Simulation summary

Compound	Space group	System	Theory	WF [eV]
MgIr3O8	Cmmm	(100)-oriented surface	r2SCAN	6.31
VRu3	Pm-3m	(221)-oriented surface	PBEsol	4.58
Yb2HfO4	Pbam	(010)-oriented surface	r2SCAN	2.66
CdIn	P4/mmm	(211) surface	r2SCAN+rVV10	4.13